DFT results

Task: estimate the DFT-PBEsol result for ZrMoCN in P3m1 (-3% uniaxial deformation along [0001]).
Answer: N(E) within ~0.2 eV of EF 0.700 states/eV per atom, average band velocity magnitude at EF 3.056 10⁵ m/s and tension-positive uniaxial stress -8.826 GPa

Task: estimate the DFT (LDA) result for CdPbAsCl in P3m1 (at 4.5 gigapascals).
Answer: N(E) within ~0.2 eV of EF 0.196 states/eV per atom

Task: estimate the DFT-PBE result for nickel monosilicide in Pmmn (+3.6% biaxial (001) strain at constant perpendicular cell length).
Answer: N(E) within ~0.2 eV of EF 0.316 states/eV per atom, average band velocity magnitude at EF 5.475 10⁵ m/s, E_strain 31.26 meV atom⁻¹ and mean in-plane stress (negative in compression) 11.03 GPa

Q: What does DFT-PBE give for BaAl4 in I4/mmm (biaxially strained by -4.5% in the (100) plane)?
A: The N(E) within ~0.2 eV of EF is 0.292 states/eV per atom, the E_strain is 36.61 meV atom⁻¹ and the mean in-plane stress (negative in compression) is -5.922 GPa.

Q: What does DFT-PBEsol give for a two-dimensional (2D) nanosheet of MoVS4?
A: The N(E) within ~0.2 eV of EF is 0.525 states/eV per atom.

Task: estimate the DFT (LDA) result for B2NAs in C2/m (with the lattice vectors of B2NP) (remark: doubtful: the cells may differ in a second way, such as a distortion that only some of them made, so their differences needn't come from the stated change).
Answer: N(E) within ~0.2 eV of EF 0.273 states/eV per atom

Task: estimate the LAK result for RuCoNiSi6 in Imm2.
Answer: N(E) within ~0.2 eV of EF 0.316 states/eV per atom

Task: estimate the DFT-r2SCAN result for NiHgF3 in Pm-3m.
Answer: N(E) within ~0.2 eV of EF 0.347 states/eV per atom, near-EF spin polarization 45.10 % and highest spin moment of any atom 1.802 μB

Q: What does DFT-r2SCAN give for TiW2NbSi4 in Pmm2?
A: The N(E) within ~0.2 eV of EF is 0.451 states/eV per atom.

Q: What does DFT-PBE give for ordered Sn0.1Si0.4Ge0.5 in R3m (biaxially strained by -1% in the (11-20) plane) (remark: doubtful: the k-mesh, or the interpolation on it, may be too coarse)?
A: The N(E) within ~0.2 eV of EF is 0.062 states/eV per atom.

Q: What does DFT-PBE give for ordered Hf0.6Zr0.4N in C2/m (uniaxial strain ∥ [100]: -3%, transverse dimensions constant)?
A: The N(E) within ~0.2 eV of EF is 0.316 states/eV per atom, the E_strain is 14.99 meV atom⁻¹ and the tension-positive uniaxial stress is -13.75 GPa.

Q: What does DFT-PBE give for ordered Ba0.5Sr0.5Si2 in P2/m?
A: The N(E) within ~0.2 eV of EF is 0.270 states/eV per atom.

Q: What does DFT-PBE give for L12-ordered PtFe3?
A: The N(E) within ~0.2 eV of EF is 1.120 states/eV per atom, the average band velocity magnitude at EF is 3.084 10⁵ m/s, the near-EF spin polarization is -62.64 % and the highest spin moment of any atom is 2.727 μB.
Experimentally, it has an ordered moment of 2.7 μB (ordered fcc, for Fe).

Q: What does DFT-PBE give for HfTa2C3 in P-3m1 (uniaxial strain ∥ [1-100]: -1.5%, transverse dimensions constant)?
A: The N(E) within ~0.2 eV of EF is 0.269 states/eV per atom, the E_strain is 4.752 meV atom⁻¹ and the tension-positive uniaxial stress is -9.063 GPa.

Task: estimate the LAK result for Ag3AuCu2Sn2 in Amm2 (at 10 GPa).
Answer: N(E) within ~0.2 eV of EF 0.251 states/eV per atom

Q: What does WC give for Pd4AuCuSn2 in Amm2?
A: The N(E) within ~0.2 eV of EF is 0.408 states/eV per atom.

Q: What does DFT-PBEsol give for hcp Zn in P63/mmc?
A: The N(E) within ~0.2 eV of EF is 0.178 states/eV per atom, the average band velocity magnitude at EF is 14.73 10⁵ m/s, the polarization-averaged intraband plasma energy is 9.238 eV, the in-plane Drude plasma frequency is 8.515 eV, the intraband plasma frequency ωp (E ∥ c) is 10.54 eV and the directionally averaged resistivity–mean free path product is 9.202 10⁻¹⁶ Ω m².
In experiments on it, the plasma energy is 10 eV.

Task: estimate the DFT-r2SCAN result for Sr2InVO6 in P4/mmm (with the lattice vectors of Ba2InVO6).
Answer: N(E) within ~0.2 eV of EF 0.081 states/eV per atom

Q: What does rVV10 give for Ge2Al2Te5 in P-3m1 (remark: doubtful)?
A: The N(E) within ~0.2 eV of EF is 0.124 states/eV per atom.

Q: What does rev-vdW-DF2 give for Zr3Ta3Pb4 in Amm2?
A: The N(E) within ~0.2 eV of EF is 0.552 states/eV per atom.

Task: estimate the optB88-vdW result for CuSn3O4 in P4mm (biaxially strained by +2% in the (001) plane).
Answer: N(E) within ~0.2 eV of EF 0.221 states/eV per atom

Task: estimate the DFT-PBE result for TiPtSiGe in Pmn2_1.
Answer: N(E) within ~0.2 eV of EF 0.422 states/eV per atom

Q: What does DFT-r2SCAN give for TiNi4Al in F-43m?
A: The N(E) within ~0.2 eV of EF is 0.793 states/eV per atom.

Q: What does DFT-PBEsol give for CoAuCu2Sn4 in P3m1?
A: The N(E) within ~0.2 eV of EF is 0.442 states/eV per atom.